According to r²SCAN, K6NaMg7H8F13 (space group Cm) has a magnetic moment of 0.00 μB per atom.

At the r²SCAN level, MgRuAlB6 (space group Pbam) shows a magnetic moment of 0.00 μB per atom.

At the r²SCAN level, Li2PdGa (space group F-43m) shows a magnetic moment of 0.00 μB per atom.

According to LDA, GeRuO4 (space group Cmmm) has a magnetic moment of 0.00 μB per atom.

According to r²SCAN, potassium zinc tin germanide (K<sub>4</sub>Zn<sub>2</sub>Sn<sub>12</sub>Ge<sub>9</sub>) (space group P4<sub>2</sub>/mmc, tetragonal) has a magnetic moment of 0.00 μB per atom.

According to r2SCAN+rVV10, BiMg2InTe2 (space group P3m1) has a magnetic moment of 0.00 μB per atom.

According to r²SCAN, GeTeO5 (space group P-1) has a magnetic moment of 0.00 μB per atom.

According to r²SCAN, gallium nitride (GaN) (space group I432, cubic) has a magnetic moment of 0.00 μB per atom.